Simulation summary

* aqueous conversion of [Sb(O2)(OH)5]²⁻ (octahedral, singlet, ligand bound by 1 O) to [SbO(HO2)(OH)4]²⁻ (octahedral, singlet, ligand bound by 1 O, protonated at O), balanced by liquid water; ligand, in any protonation state: peroxide: PBE0-D3(BJ)/SMD//B3LYP-D4 with no outer waters (remark: not checked against measurements) standard Gibbs energy change (ΔG°, 25 °C) -1.5 kJ/mol
* the aqueous conversion of [Ti(C6H4O2)(H2O)4]⁺ (octahedral, doublet, ligand bound by 2 phenolic O) to [Ti(C6H5O2)(OH)(H2O)3]⁺ (octahedral, doublet, ligand bound by 1 phenolic O and 1 phenolic OH, protonated at coordinated phenolic O), balanced by liquid water; ligand, in any protonation state: catecholate: ωB97M-V/SMD//B3LYP-D4 with no outer waters (remark: not checked against measurements) standard Gibbs energy change (ΔG°, 25 °C) 7.0 kJ/mol
* aqueous conversion of [Fe(CH2N5)2(H2O)4] (octahedral, quintet, ligand bound by 2 ring N) to [Fe(CH2N5)2(H2O)3] (trigonal bipyramidal, quintet, ligand bound by 2 ring N), balanced by liquid water; ligand, in any protonation state: 5-aminotetrazolate: ωB97M-V/SMD//B3LYP-D4 with no outer waters (remark: not checked against measurements) standard Gibbs energy change (ΔG°, 25 °C) 7.6 kJ/mol
* aqueous conversion of [TiF2(OH)(H2O)3] (octahedral, doublet) to [TiF2(OH)(H2O)2] (trigonal bipyramidal, doublet), atom balance closed with H2O(liq): r²SCAN-D4/SMD//B3LYP-D4 with no outer waters (remark: not checked against measurements) standard Gibbs energy change (ΔG°, 25 °C) 9.7 kJ/mol
* aqueous conversion of [Ti(C2H5NO2)(OH)(H2O)4]²⁺ (octahedral, doublet, ligand bound by 1 carboxyl O, protonated at amine N) to [Ti(C2H4NO2)(H2O)4]²⁺ (octahedral, doublet, ligand bound by 1 amine N and 1 carboxyl O), balanced by liquid water; ligand, in any protonation state: glycinate: LC-ωPBE-D3(BJ)/SMD//B3LYP-D4 with no outer waters (remark: not checked against measurements) standard Gibbs energy change (ΔG°, 25 °C) 12.7 kJ/mol
* aqueous conversion of [WF2(OH)4]²⁻ (octahedral, triplet) to [WO2F2]²⁻ (square planar, singlet), atom balance closed with H2O(liq): PBE0-D3(BJ)/SMD//B3LYP-D4 with no outer waters (remark: not checked against measurements) standard Gibbs energy change (ΔG°, 25 °C) 11.0 kJ/mol
* aqueous conversion of [Cu(C5H8NO2)(H2O)4]⁺ (octahedral, doublet, ligand bound by 1 amine N and 1 carboxyl O) to [Cu(C5H8NO2)(H2O)2]⁺ (square planar, doublet, ligand bound by 1 amine N and 1 carboxyl O), balanced by liquid water; ligand, in any protonation state: L-prolinate: LC-ωPBE-D3(BJ)/SMD//B3LYP-D4 with no outer waters (remark: not checked against measurements) standard Gibbs energy change (ΔG°, 25 °C) -3.4 kJ/mol
* aqueous conversion of [Ti(C6H6O7)(OH)(H2O)2]⁺ (distorted octahedral, singlet, ligand bound by 1 alcohol O and 2 carboxyl O, protonated at carboxyl O ×2) to [TiO(C6H7O7)(H2O)2]⁺ (octahedral, singlet, ligand bound by 1 alcohol OH and 2 carboxyl O, protonated at carboxyl O ×2 and coordinated alcohol O), balanced by liquid water; ligand, in any protonation state: citrate: r²SCAN-D4/SMD//B3LYP-D4 with no outer waters (remark: not checked against measurements) standard Gibbs energy change (ΔG°, 25 °C) 27.7 kJ/mol
* aqueous conversion of [CuF(H2O)5]²⁺ (octahedral, triplet) to [CuF(H2O)5]²⁺ (octahedral, singlet): PBE0-D3(BJ)/SMD//B3LYP-D4 with no outer waters (remark: not checked against measurements) standard Gibbs energy change (ΔG°, 25 °C) 73.8 kJ/mol
* aqueous conversion of [Mg(C6H4O2)(OH)(H2O)2]⁻ (trigonal bipyramidal, singlet, ligand bound by 2 phenolic O) to [Mg(C6H4O2)(OH)(H2O)4]⁻ (octahedral, singlet, ligand bound by 1 phenolic O), balanced by liquid water; ligand, in any protonation state: catecholate: ωB97M-V/SMD//B3LYP-D4 with no outer waters (remark: not checked against measurements) standard Gibbs energy change (ΔG°, 25 °C) 34.5 kJ/mol
* aqueous conversion of [Cu(C4H4O5)(H2O)3]⁻ (roughly seesaw, singlet, ligand bound by 1 carboxyl O, protonated at alcohol O) to [Cu(C4H4O5)(H2O)]⁻ (T-shaped, singlet, ligand bound by 1 alcohol OH and 1 carboxyl O, protonated at coordinated alcohol O), balanced by liquid water; ligand, in any protonation state: L-malate: LC-ωPBE-D3(BJ)/SMD//B3LYP-D4 with no outer waters (remark: not checked against measurements) standard Gibbs energy change (ΔG°, 25 °C) -19.6 kJ/mol
* aqueous conversion of [Ba(C2O4)(OH)(H2O)6]⁻ (distorted dodecahedral, singlet, ligand bound by 1 carboxyl O) to [Ba(C2O4)(OH)(H2O)4]⁻ (capped trigonal prismatic, singlet, ligand bound by 2 carboxyl O), balanced by liquid water; ligand, in any protonation state: oxalate: ωB97M-V/SMD//B3LYP-D4 with no outer waters (remark: not checked against measurements) standard Gibbs energy change (ΔG°, 25 °C) -12.0 kJ/mol
* aqueous conversion of [Zr(H3SiO4)(OH)2(H2O)3]⁺ (octahedral, singlet, ligand bound by 1 O, protonated at O ×3) to [Zr(H3SiO4)(OH)2(H2O)5]⁺ (dodecahedral, singlet, ligand bound by 1 O, protonated at O ×3), balanced by liquid water; ligand, in any protonation state: silicate: ωB97M-V/SMD//B3LYP-D4 with 12 explicit outer waters and a learned potential's vibrations (remark: not checked against measurements; unsure by about 10 kJ/mol) standard Gibbs energy change (ΔG°, 25 °C) 11.0 kJ/mol
* aqueous conversion of [Ce(C2H5O7P2)(H2O)6] (dodecahedral, doublet, ligand bound by 2 phosphoryl O, protonated at alcohol O and phosphoryl O) to [Ce(C2H5O7P2)(H2O)7] (capped square antiprismatic, doublet, ligand bound by 2 phosphoryl O, protonated at alcohol O and phosphoryl O), balanced by liquid water; ligand, in any protonation state: 1-hydroxyethane-1,1-diphosphonate: PBE0-D3(BJ)/SMD//B3LYP-D4 with no outer waters (remark: not checked against measurements) standard Gibbs energy change (ΔG°, 25 °C) 18.7 kJ/mol
* the aqueous conversion of [Ce(C2H3O2)2(H2O)6]²⁺ (bicapped square antiprismatic, singlet, ligand bound by 4 carboxyl O) to [Ce(C2H3O2)2(H2O)6]²⁺ (dodecahedral, singlet, ligand bound by 2 carboxyl O), ligand, in any protonation state: acetate: r²SCAN-D4/SMD//B3LYP-D4 with no outer waters (remark: not checked against measurements) standard Gibbs energy change (ΔG°, 25 °C) 7.5 kJ/mol
* aqueous conversion of [Bi(C2H7O7P2)(H2O)7]²⁺ (dodecahedral, singlet, ligand bound by 1 phosphoryl O, protonated at alcohol O and phosphoryl O ×3) to [Bi(C2H7O7P2)(H2O)6]²⁺ (square antiprismatic, singlet, ligand bound by 2 phosphoryl O, protonated at alcohol O and phosphoryl O ×3), balanced by liquid water; ligand, in any protonation state: 1-hydroxyethane-1,1-diphosphonate: PBE0-D3(BJ)/SMD//B3LYP-D4 with no outer waters (remark: not checked against measurements) standard Gibbs energy change (ΔG°, 25 °C) -6.4 kJ/mol
* the aqueous conversion of [Fe(C4H4O6)(OH)(H2O)4]⁻ (octahedral, quintet, ligand bound by 1 carboxyl O, protonated at alcohol O ×2) to [Fe(C4H4O6)(OH)(H2O)3]⁻ (trigonal bipyramidal, quintet, ligand bound by 1 carboxyl O, protonated at alcohol O ×2), balanced by liquid water; ligand, in any protonation state: L-tartrate: ωB97M-V/SMD//B3LYP-D4 with 12 explicit outer waters and a learned potential's vibrations (remark: not checked against measurements; unsure by about 10 kJ/mol) standard Gibbs energy change (ΔG°, 25 °C) 11.0 kJ/mol
* aqueous conversion of [WCl(OH)3(H2O)2] (distorted octahedral, triplet) to [WCl(OH)3(H2O)] (trigonal bipyramidal, triplet), atom balance closed with H2O(liq): PBE0-D3(BJ)/SMD//B3LYP-D4 with no outer waters (remark: not checked against measurements) standard Gibbs energy change (ΔG°, 25 °C) 6.8 kJ/mol
* aqueous conversion of [Sc(C2O4)(OH)(H2O)4] (pentagonal bipyramidal, singlet, ligand bound by 2 carboxyl O) to [Sc(C2O4)(OH)(H2O)3] (octahedral, singlet, ligand bound by 2 carboxyl O), balanced by liquid water; ligand, in any protonation state: oxalate: ωB97M-V/SMD//B3LYP-D4 with 12 explicit outer waters and a learned potential's vibrations (remark: not checked against measurements; unsure by about 10 kJ/mol) standard Gibbs energy change (ΔG°, 25 °C) 4.0 kJ/mol
* aqueous conversion of [SbBr(OH)2(H2O)] (seesaw, singlet) to [SbBr(OH)2(H2O)2] (square pyramidal, singlet), atom balance closed with H2O(liq): LC-ωPBE-D3(BJ)/SMD//B3LYP-D4 with no outer waters (remark: not checked against measurements) standard Gibbs energy change (ΔG°, 25 °C) 13.0 kJ/mol
* aqueous conversion of [Hg(C3H2O4)(OH)(H2O)]⁻ (T-shaped, singlet, ligand bound by 1 carboxyl O) to [Hg(C3H3O4)(OH)2]⁻ (T-shaped, singlet, ligand bound by 1 carboxyl O, protonated at carboxyl O), balanced by liquid water; ligand, in any protonation state: malonate: LC-ωPBE-D3(BJ)/SMD//B3LYP-D4 with no outer waters (remark: not checked against measurements) standard Gibbs energy change (ΔG°, 25 °C) 8.0 kJ/mol
* aqueous conversion of [Cr(C2H8N2)(OH)(H2O)3]²⁺ (octahedral, quartet, ligand bound by 2 amine N) to [Cr(C2H9N2)(OH)2(H2O)3]²⁺ (octahedral, quartet, ligand bound by 1 amine N, protonated at amine N), balanced by liquid water; ligand, in any protonation state: ethylenediamine: LC-ωPBE-D3(BJ)/SMD//B3LYP-D4 with no outer waters (remark: not checked against measurements) standard Gibbs energy change (ΔG°, 25 °C) 34.3 kJ/mol
* aqueous conversion of [Ce(C2H6O2)(H2O)6]³⁺ (distorted square antiprismatic, doublet, ligand bound by 2 alcohol OH, protonated at coordinated alcohol O ×2) to [Ce(C2H6O2)(H2O)8]³⁺ (tricapped trigonal prismatic, doublet, ligand bound by 1 alcohol OH, protonated at alcohol O and coordinated alcohol O), balanced by liquid water; ligand, in any protonation state: ethylene glycol: PBE0-D3(BJ)/SMD//B3LYP-D4 with no outer waters (remark: not checked against measurements) standard Gibbs energy change (ΔG°, 25 °C) 5.7 kJ/mol
* aqueous conversion of [Hg(C2H7NO)(OH)]⁺ (distorted T-shaped, singlet, ligand bound by 1 alcohol OH and 1 amine N, protonated at coordinated alcohol O) to [Hg(C2H7NO)(OH)(H2O)]⁺ (T-shaped, singlet, ligand bound by 1 amine N, protonated at alcohol O), balanced by liquid water; ligand, in any protonation state: ethanolamine: r²SCAN-D4/SMD//B3LYP-D4 with no outer waters (remark: not checked against measurements) standard Gibbs energy change (ΔG°, 25 °C) 9.6 kJ/mol